Computed values

With r²SCAN+U, we obtain for ZnCr2O6 (C2/m, #12) a zinc 3d occupation number per atom of 9.9, a barycentre of the filled part of the Zn 3d band referenced to the valence band edge Ev of -5.36 eV, a chromium 3d occupation number per atom of 3.9, a barycentre of the filled part of the Cr 3d band referenced to the valence band edge Ev of -4.58 eV, an oxygen 2p occupation number per atom of 4.8 and a barycentre of the filled part of the O 2p band referenced to the valence band edge Ev of -4.01 eV.

With r²SCAN+rVV10, we obtain for Cs4PaO4 (C2/m, #12) a cesium 5p occupation number per atom of 5.9, a centroid of the occupied Cs 5p PDOS (EF = 0) of -10.61 eV, a protactinium 6d occupation number per atom of 1.7, a centroid of the occupied Pa 6d PDOS (EF = 0) of -4.94 eV, a protactinium 5f occupation number per atom of 1.5 and a centroid of the occupied Pa 5f PDOS (EF = 0) of -3.78 eV.

Calculations on C8H6N2S3 (P2_1/c, #14) with r²SCAN+rVV10 yield a sulfur 3p occupation number per atom of 4.1 and a barycentre of the filled part of the S 3p band referenced to the valence band edge Ev of -2.58 eV.

Calculations on Nd2Re3B6 (C2/c, #15) with DFT (r2SCAN) yield a neodymium 5d occupation number per atom of 2.2, a centroid of the occupied Nd 5d PDOS (EF = 0) of -3.12 eV, a rhenium 5d occupation number per atom of 5.8, a centroid of the occupied Re 5d PDOS (EF = 0) of -3.25 eV, a boron 2p occupation number per atom of 2.4 and a centroid of the occupied B 2p PDOS (EF = 0) of -4.43 eV.

With DFT (r2SCAN), we obtain for LaAuGa (Imm2, #44) a gallium 4s occupation number per atom of 1.2, a centroid of the occupied Ga 4s PDOS (EF = 0) of -6.32 eV, a gallium 4p occupation number per atom of 2.3 and a centroid of the occupied Ga 4p PDOS (EF = 0) of -2.26 eV.

Calculations on C18H4F10O6 (Aea2, #41) with r²SCAN+rVV10 yield a carbon 2p occupation number per atom of 2.3, a barycentre of the filled part of the C 2p band referenced to the valence band edge Ev of -5.48 eV, a hydrogen 1s occupation number per atom of 0.6, a barycentre of the filled part of the H 1s band referenced to the valence band edge Ev of -5.29 eV, an oxygen 2p occupation number per atom of 4.4 and a barycentre of the filled part of the O 2p band referenced to the valence band edge Ev of -4.21 eV.

Calculations on TlBaTaS4 (P2_1/m, #11) with r²SCAN+rVV10 yield a sulfur 3p occupation number per atom of 4.7 and a barycentre of the filled part of the S 3p band referenced to the valence band edge Ev of -1.53 eV.

With DFT (r2SCAN), we obtain for Lu5Co4Si14 (P2_1/c, #14) a lutetium 5d occupation number per atom of 2.5, a centroid of the occupied Lu 5d PDOS (EF = 0) of -3.34 eV, a lutetium 4f occupation number per atom of 14, a centroid of the occupied Lu 4f PDOS (EF = 0) of -4.62 eV, a cobalt 3d occupation number per atom of 8.0 and a centroid of the occupied Co 3d PDOS (EF = 0) of -2.30 eV.

Calculations on β-CeZnPO with DFT (r2SCAN) yield a cerium 5d occupation number per atom of 1.4, a barycentre of the filled part of the Ce 5d band referenced to the valence band edge Ev of -4.88 eV, a cerium 4f occupation number per atom of 1.2, a barycentre of the filled part of the Ce 4f band referenced to the valence band edge Ev of -0.51 eV, a zinc 3d occupation number per atom of 10 and a barycentre of the filled part of the Zn 3d band referenced to the valence band edge Ev of -8.05 eV.

Calculations on Mg2VPt3Sb3 (Cc, #9) with DFT (r2SCAN) yield an antimony 5p occupation number per atom of 3.9 and a barycentre of the filled part of the Sb 5p band referenced to the valence band edge Ev of -3.89 eV.

Calculations on Ba5Sb2OS (P4/mmm, #123) with r²SCAN+rVV10 yield a barium 5p occupation number per atom of 5.9, a barycentre of the filled part of the Ba 5p band referenced to the valence band edge Ev of -13.45 eV, an antimony 5s occupation number per atom of 1.8, a barycentre of the filled part of the Sb 5s band referenced to the valence band edge Ev of -7.85 eV, an antimony 5p occupation number per atom of 4.9 and a barycentre of the filled part of the Sb 5p band referenced to the valence band edge Ev of -1.05 eV.

Calculations on ErMn2 (Cmcm, #63) with DFT (r2SCAN) yield an erbium 5d occupation number per atom of 2.4, a centroid of the occupied Er 5d PDOS (EF = 0) of -1.71 eV, a manganese 3d occupation number per atom of 5.5 and a centroid of the occupied Mn 3d PDOS (EF = 0) of -3.23 eV.